Br1 Te1 in P-1
functional: DFT (LDA)
harmonic average of the effective mass of holes over crystal directions: 1.592 m_0

Mg1 S1 Te4 Zn4 in I-4m2, uniaxial strain ε = +4.5% along [110]
functional: DFT (r2SCAN)
harmonic average of the effective mass of holes over crystal directions: 0.298 m_0
strain-induced change in total energy: 7.484 meV atom⁻¹
uniaxial stress σ (positive in tension): 2.061 GPa